Formula & Symmetry & System & Method & Remark & Result \\
\hline
PtSSe & C2/m & -0.5% uniaxial strain along [001] & PBE+D3(BJ) & doubtful & N(E) within ~0.2 eV of E$_F$ 0.136 states/eV per atom \\
Cr3MnSe4 & P2/m & - & DFT (r2SCAN) & - & N(E) within ~0.2 eV of E$_F$ 0.717 states/eV per atom; spin polarization near E$_F$ -21.47 %; maximum spin magnetic moment on a single atom 4.041 Bohr magnetons \\
tetragonal caesium superoxide & - & - & DFT (r2SCAN) & - & N(E) within ~0.2 eV of E$_F$ 2.251 states/eV per atom; avg. Fermi velocity v$_F$ 0.830 10⁵ m/s \\
half-Heusler BiPtDy & - & -1% (001) biaxial strain & AM05+U & doubtful: the cells may be in different spin or electronic states, so their differences needn't come from the stated change & N(E) within ~0.2 eV of E$_F$ 1.710 states/eV per atom; avg. Fermi velocity v$_F$ 1.120 10⁵ m/s; spin polarization near E$_F$ -82.23 %; maximum spin magnetic moment on a single atom 4.581 Bohr magnetons \\
Pt2NI & P-4m2 & - & DFT (PBEsol) & - & N(E) within ~0.2 eV of E$_F$ 0.443 states/eV per atom; avg. Fermi velocity v$_F$ 2.587 10⁵ m/s \\
HfTiCN & R3m & [1$\bar{1}$00] axis strained by +3.6%, remaining dimensions unchanged & DFT (PBE) & - & N(E) within ~0.2 eV of E$_F$ 0.324 states/eV per atom; avg. Fermi velocity v$_F$ 6.096 10⁵ m/s; strain energy per atom 20.61 meV/atom; stress along the uniaxial loading direction (positive for tension) 15.82 GPa \\
AgNiRu$_2$ & R$\bar{3}$m & - & revTPSS & - & N(E) within ~0.2 eV of E$_F$ 1.298 states/eV per atom; avg. Fermi velocity v$_F$ 3.129 10⁵ m/s \\
Au & Fm-3m & - & PW91 & - & N(E) within ~0.2 eV of E$_F$ 0.281 states/eV per atom; avg. Fermi velocity v$_F$ 13.48 10⁵ m/s \\